At the r²SCAN+SOC level, FeBa2SbO6 [Fm-3m, #225] shows an orbital magnetic moment of iron with spins along c of 0.018 Bohr magnetons and a Fe orbital moment for magnetization along the a axis of 0.018 Bohr magnetons.
At the r²SCAN+SOC level, Pt5Rh2Ni [Fmmm, #69] shows a Ni orbital moment for magnetization along the b axis of 0.020 Bohr magnetons, a Rh orbital moment for magnetization along the b axis of 0.062 Bohr magnetons, a Ni orbital moment for magnetization along the a axis of 0.036 Bohr magnetons and a Rh orbital moment for magnetization along the a axis of 0.031 Bohr magnetons.
At the r²SCAN+SOC level, Rh2FeTa [P4/mmm, #123] shows an orbital magnetic moment of rhodium with spins along c of 0.008 Bohr magnetons, a Fe orbital moment for magnetization along the a axis of 0.050 Bohr magnetons and a Rh orbital moment for magnetization along the a axis of 0.011 Bohr magnetons.
At the r²SCAN+SOC level, IrCo5Hf6 [Immm, #71] shows an orbital magnetic moment of iridium with spins along c of 0.040 Bohr magnetons and an Ir orbital moment for magnetization along the a axis of 0.038 Bohr magnetons.